PBE run on A15 Nb3Al (#223) finished: density of states within about 0.2 eV of the Fermi level = 1.456 states/eV per atom
r2SCAN run on NbRuCuAl (#47), (001) biaxial strain, ε = +0.8% finished: longest distance from Al to its first shell of neighbours = 2.689 Å, strain normal to the (001) plane = -0.532 %